Simulation summary

[r2SCAN ΔSCF on r2SCAN+rVV10 geometries] amorphous Al2O3 surface with OH at an areal density of 7.2 nm⁻², surface Al atom (bonded to 5 O; 2.0 Å below the adsorbate-free surface's top heavy atom) beside reacted Ta(NMe2)5 (turned into C10H31N5Ta (with H from the slab, on O)), coverage 0.45 per nm² (remark: its lab check passed, but had no case like this; one small patch, and a learned potential made the glass; the surface is metastable, as it has a lower form; its calibration, in a metal, may not carry over; other products may be lower): Al 2p3/2 core-level binding energy (CLBE, from the surface's pre-adsorption vacuum level, aligned to one measured peak) = 79.59 eV
[PBEsol ΔSCF on r2SCAN+rVV10 geometries] bare, unpassivated (110) NiAl, surface Al atom (bonded to 6 Ni and 2 Al, and to 2 F and N of the adsorbate; 0.4 Å above the adsorbate-free surface's top heavy atom) beside reacted NF3 (split into N (on Al and Ni) and 3 × F (on Al)), coverage 1.08 per nm² (remark: its lab check passed, but had no case like this; its calibration, in a metal, may not carry over; other products may be lower): Al 2p3/2 binding energy (referenced to the Fermi level, calibrated to one measured line) = 73.93 eV
[HSE06 ΔSCF on r2SCAN+rVV10 geometries] α-cristobalite SiO2(101) surface with 4.9 single silanol groups per nm², Al atom (in C2H6AlO; bonded to O and C, and to 2 O of the surface) of the adsorbed product of the step O-AlEt2* + H2O → O-AlEt(OH)* + C2H6 (earlier: AlEt3 monomer binds at O-H and loses Et as C2H6), coverage 0.61 per nm² (remark: its lab check passed, but had no case like this; its calibration, in a metal, may not carry over; the product may have lower forms): Al 2p3/2 core-level binding energy (CLBE, from the surface's pre-adsorption vacuum level, aligned to one measured peak) = 79.51 eV
[r2SCAN ΔSCF on r2SCAN+rVV10 geometries] bare, unpassivated (110) RuAl, surface Al atom (bonded to 6 Ru and 2 Al, and to O of the adsorbate; 0.2 Å above the adsorbate-free surface's top heavy atom) beside reacted AlMe2(OiPr) (split into C4H10AlO (on Al and Ru) and CH3 (on Ru)), coverage 1.00 per nm² (remark: its lab check passed, but had no case like this; its calibration, in a metal, may not carry over; other products may be lower): Al 2p3/2 binding energy (referenced to the Fermi level, calibrated to one measured line) = 72.33 eV
[r2SCAN ΔSCF on r2SCAN+rVV10 geometries] bare, unpassivated (10-10) AlN, surface Al atom (bonded to 3 N, and to N of the adsorbate; level with the adsorbate-free surface's top heavy atom; one of 2 alike) beside reacted SiMe2(NMe2)2 (split into C4H12NSi (on Al and N) and C2H6N (on Al)), coverage 1.08 per nm² (remark: its lab check passed, but had no case like this; its calibration, in a metal, may not carry over; other products may be lower): Al 2p3/2 core-level binding energy (CLBE, from the surface's pre-adsorption vacuum level, aligned to one measured peak) = 77.64 eV
[r2SCAN ΔSCF on r2SCAN+rVV10 geometries] bare TiN(100), Al atom (bonded to 3 C, and to N of the surface) of intact adsorbed AlMe3, coverage 0.86 per nm² (remark: its lab check passed, but had no case like this; its calibration, in a metal, may not carry over): Al 2p3/2 binding energy (referenced to the Fermi level, calibrated to one measured line) = 73.46 eV
[r2SCAN ΔSCF on r2SCAN+rVV10 geometries] clean Al(111) surface, surface Al atom (bonded to 7 Al, and to O of the adsorbate; 0.3 Å above the adsorbate-free surface's top heavy atom) beside intact adsorbed MoO2Cl2, coverage 0.91 per nm² (remark: its lab check passed, but had no case like this; partly dissociated, with a bond stretched by over 18%; at best metastable, as a reacted form is lower): Al 2p3/2 binding energy (referenced to the Fermi level, calibrated to one measured line) = 72.75 eV, Al 2p3/2 core-level shift with respect to the substrate line = 0.10 eV, Al 2p3/2 BE shift from the substrate line (initial-state part only) = -0.08 eV, final-state (screening) contribution to the Al 2p3/2 binding energy shift from the substrate line = 0.18 eV
[RPBE ΔSCF on r2SCAN+rVV10 geometries] Ru(0001)-(2×2) with 0.25 ML of O in hcp sites, Al atom (bonded to 2 C, and to O and Ru of the surface) of intact adsorbed AlMe3, coverage 0.99 per nm² (remark: its lab check passed, but had no case like this; partly dissociated, with a bond stretched by over 18%; its calibration, in a metal, may not carry over; at best metastable, as a reacted form is lower): Al 2p3/2 binding energy (referenced to the Fermi level, calibrated to one measured line) = 73.41 eV
[RPBE ΔSCF on r2SCAN+rVV10 geometries] clean Ir(111) surface, Al atom (bonded to 3 Cl, and to Ir of the surface) of intact adsorbed AlCl3, coverage 0.98 per nm² (remark: its lab check passed, but had no case like this; its calibration, in a metal, may not carry over): Al 2p3/2 binding energy (referenced to the Fermi level, calibrated to one measured line) = 73.49 eV